DFT results

ZrO2:(Y,Mo) in the polar Pca2₁ phase, on 6.25% and 3.12% of cation sites respectively, stress-free, one quasi-random Zr29Y2MoO64 cell by DFT (LDA) (remark: not checked against measurements) → ε∞ (mean) 5.58
ZrO2:V,N (P21/c monoclinic) with 6.25% cation-site V and 3.12% anion-site N, stress-free, one quasi-random Zr30V2O62N2 cell by DFT (PBEsol) (remark: not checked against measurements) → ε∞ (mean) 5.52